DFT results

[DFT-r2SCAN] Sc₅VN₆ in C2/m, no. 12: volume dependence of the magnetic moment, ∂ln m/∂ln V = 1.21, bulk modulus B = 213 GPa
[r2SCAN+rVV10] Ba₂MnGaTe₅ in Cmc2₁, no. 36: volume dependence of the magnetic moment, ∂ln m/∂ln V = 0.38, bulk modulus B = 28.3 GPa